## Rb2Nd2PaS6 in C2/m
r2SCAN+rVV10 results
total magnetization excluding 4f moments: 1 μB per formula unit
magnetisation excluding the 4f contribution: 0.034 T

## brown phase BaCuNd2O5
r2SCAN+U results
total magnetization excluding 4f moments: 1 μB per formula unit
magnetisation excluding the 4f contribution: 0.089 T

## Dy2K2PaS6 in C2/m
r2SCAN+rVV10 results
total magnetization excluding 4f moments: 1 μB per formula unit
magnetisation excluding the 4f contribution: 0.038 T

## BaCo2NdO5 in P4/mmm
r2SCAN+U results
total magnetization excluding 4f moments: 0.00 μB per formula unit

## BeCrNd3S7 in P63
r2SCAN results
total magnetization excluding 4f moments: 0.00 μB per formula unit

## BaNdCuO2(BO3) in P4bm
r2SCAN+U results
total magnetization excluding 4f moments: 0.00 μB per formula unit

## O8Se2Sm3Ti3 in P21/m
r2SCAN+U results
total magnetization excluding 4f moments: 0.00 μB per formula unit

## CsDyMnS3 in Cmcm
r2SCAN+rVV10 results
total magnetization excluding 4f moments: 0.00 μB per formula unit

## Co2Ge2Tm in I4/mmm
r2SCAN results
total magnetization excluding 4f moments: 0.00 μB per formula unit

## DyNiO3 in Pnma
r2SCAN+U results
remark: 4f levels left out
total magnetization excluding 4f moments: 1 μB per formula unit
magnetisation excluding the 4f contribution: 0.22 T
P(EF) in % without 4f magnetic moments: 100

## BBaCuO5Sm in P4bm
r2SCAN+U results
total magnetization excluding 4f moments: 0.00 μB per formula unit

## HoMnSi in Pnma
r2SCAN results
total magnetization excluding 4f moments: 0.00 μB per formula unit

## Nd3O7Os in Cmcm
r2SCAN results
total magnetization excluding 4f moments: 0.00 μB per formula unit

## MoO6PaTb in P42nm
r2SCAN results
total magnetization excluding 4f moments: 2 μB per formula unit
magnetisation excluding the 4f contribution: 0.19 T

## Sm5Tl3 in I4/mcm
r2SCAN results
total magnetization excluding 4f moments: 1.09 μB per formula unit
magnetisation excluding the 4f contribution: 0.053 T
P(EF) in % without 4f magnetic moments: 49

## Cs2Nd2PaSe6 in C2/m
r2SCAN+rVV10 results
total magnetization excluding 4f moments: 1 μB per formula unit
magnetisation excluding the 4f contribution: 0.029 T